Computed values

| Formula | System | Method | Remark | Result |
|---|---|---|---|---|
| conversion of Ga(OH)2(NHGaF2(H2O))(H2O) into Ga(OH)2(NH2)(H2O) and GaF2(OH)(H2O) by reaction with H2O in water | purely implicit solvation in pure water, undissociated molecules at 1 M | DLPNO-CCSD(T)/CBS//B3LYP-D4 plus ωB97M-V/SMD solvation | checked against only a few measurements | ΔG of reaction (25 °C) -5.3 kJ mol⁻¹ |
| process CH3C(O)OOH + SiF3(CH2SiH3) → CH3COOH + SiF3(OCH2SiH3) in the aqueous phase | purely implicit solvation in pure water, undissociated molecules at 1 M | r2SCAN-D4/SMD//B3LYP-D4 | checked against only a few measurements | ΔG of reaction (25 °C) -280.8 kJ mol⁻¹ |
| aqueous reaction H15FSi10 (SMILES F[Si]12[SiH2][SiH]3[SiH2][SiH]([SiH2][SiH]([SiH2]3)[SiH2]1)[SiH2]2) + S(O)2(OH)(OOH) → H15FOSi10 (SMILES F[Si]12O[SiH2][SiH]3[SiH2][SiH]([SiH2][SiH]([SiH2]3)[SiH2]1)[SiH2]2) + H2SO4 | purely implicit solvation in pure water, undissociated molecules at 1 M | ωB97M-V/SMD//B3LYP-D4 | checked against only a few measurements | ΔG of reaction (25 °C) -521.7 kJ mol⁻¹; electronic energy difference ΔEel (products minus reactants) -525.7 kJ mol⁻¹ |
| process NH2OH + SiH3(GeH3) → SiH3(ONH2) + GeH4 in the aqueous phase | purely implicit solvation in pure water, undissociated molecules at 1 M | LC-ωPBE-D3(BJ)/SMD//B3LYP-D4 | checked against only a few measurements | ΔG of reaction (25 °C) -48.3 kJ mol⁻¹ |